Calculations on cubic Cs₂AgGdCl₆ in Fm3̄m with r2SCAN+rVV10 yield a Curie Weiss temperature of -0.72 K.

Calculations on monoclinic Ba₃IrO₆ in C2/m with DFT-r2SCAN yield a Curie Weiss temperature of -148 K.

With DFT-r2SCAN, we obtain for tetragonal LiBiCu₂O₄ in P4/nmm a Curie Weiss temperature of -181 K.

With DFT-r2SCAN, we obtain for triclinic VS₄At in P1̄ a Curie Weiss temperature of -363 K.